orthorhombic GaFe4W3 [Pmmm, no. 47] was studied in r2SCAN meta-GGA, where its formation energy equals 0.20 eV per atom. Within MACE-MPA-0 (machine-learned potential), orthorhombic perovskite ScLaO3 is found to have a formation energy of -3.69 eV per atom.